First-principles data

Within DFT (PBEsol), Co2DySi2 (space group I4/mmm) is found to have a mean density of states in a window of roughly ±0.4 eV centred on E_F of 1.429 states/eV per atom, a spin polarization near the Fermi level of -56.34 % and a maximum site-projected spin moment of 4.784 μ_B. An antimony dopant on a tantalum site (site 2 of 2) in NbS8Ta2W (space group P3m1) (site fraction 1/6) was studied in MGGAC, where its mean density of states in a window of roughly ±0.4 eV centred on E_F equals 0.464 states/eV per atom. face-centered cubic Pt was studied in AM05, where its mean density of states in a window of roughly ±0.4 eV centred on E_F equals 1.546 states/eV per atom. Within vdW-DF-C09, a tantalum dopant on a hafnium site in Hf2Ir9Zr (space group P4/mmm) (site fraction 1/4) is found to have a mean density of states in a window of roughly ±0.4 eV centred on E_F of 0.681 states/eV per atom.